DFT results

Crystal & Space group & Method & Largest atomic moment [μB] & Magnetisation [T] & Lead of parallel spins over the best other order [meV per magnetic atom] \\
\hline
CaO$_{24}$Re$_4$V$_6$ & R-3, rhombohedral & DFT-HSE06 & 1.29 & 0.00 & -79 \\